Computed values

Task: estimate the r²SCAN result for a (211)-oriented surface of FeCo3Al4 (Im-3m, No. 229) (no spin).
Answer: work function 4.60 eV

Task: estimate the HSE result for LaRhO3 (Pbcm).
Answer: magnetic moment 0.00 μB per atom

Task: estimate the r2SCAN+rVV10 result for CsLi3MgTe3 (Cmme).
Answer: bulk modulus 22 GPa

Task: estimate the r2SCAN+U result for Ba3CuV4(PO4)8 (P1, No. 1).
Answer: formation energy -2.64 eV per atom

Q: What does r²SCAN give for Ti6Sn3C4 (P-6m2, No. 187)?
A: The energy above competing phases is 31 meV/atom and the states at Fermi level is 0.27 per eV per atom.

Task: estimate the HSE result for LiCu2AsSe4 (I-4, No. 82).
Answer: formation energy -0.42 eV per atom

Task: estimate the r²SCAN result for WCo4GeB2 (I4/mcm, No. 140).
Answer: volume 10.9 Å³ per atom

Task: estimate the r²SCAN result for ScMoAl (Pnma, No. 62).
Answer: volume 18.4 Å³ per atom